First-principles data

## ZrMo<sub>2</sub>C<sub>3</sub> in P6<sub>3</sub>/mmc
r2SCAN results
mass density: 7.97 g/cc
cohesive energy E<sub>c</sub>: 7.03 eV per atom
density of states at the Fermi level: 0.173 per eV per atom

## LiInS2 in R-3m
r²SCAN+rVV10 results
mass density: 4.16 g/cc
energy relative to competing phases: 12 meV/atom
cohesive energy E<sub>c</sub>: 3.72 eV per atom
observed: LiInS2 (Pna21): density = 3.44 g/cm³ (single crystal, annealed, rose-coloured)

## cuspidine-type La<sub>4</sub>Ga<sub>2</sub>O<sub>9</sub>
r2SCAN results
mass density: 5.68 g/cc
energy relative to competing phases: -4 meV/atom
cohesive energy E<sub>c</sub>: 6.35 eV per atom

## Cs<sub>2</sub>CuPdCl<sub>5</sub> in P4/mmm, (101) face, differently terminated
r2SCAN results
remark: perhaps lowered by a distortion
E<sub>surf</sub>: 0.28 J/m^2

## Lu2Hf3N6 in C2/m
r2SCAN results
cell volume per atom: 13.3 Å3/atom

## Ta<sub>3</sub>GaGe<sub>5</sub> in C2, (201) face
r2SCAN results
work function φ: 4.35 eV

## Ca<sub>3</sub>Hf<sub>5</sub>Zr<sub>2</sub>N<sub>10</sub> in C2/m
r2SCAN results
magnetic moment: 0.00 μ_B/atom

## Mg<sub>7</sub>Hg<sub>24</sub>MoNSe<sub>31</sub> in R3m
r²SCAN+rVV10 results
remark: the magnetic order is undecided
maximum local moment m<sub>max</sub>: 0.73 Bohr magnetons
spontaneous magnetization: 0.00 T
magnitude of the spin polarization at the Fermi level: 0.00 %
energy of the lowest non-ferromagnetic order relative to the ferromagnetic state: -1 meV per magnetic atom